We ran a model fitted to full electron-phonon transport (PBEsol, on bands fitted to HSE06's) on Ag₂InAlO₄ in P3̄m1 and found that its maximum p-type power factor (direction-averaged, from a model fitted to full matrix elements) is 33 μW/(cm K²).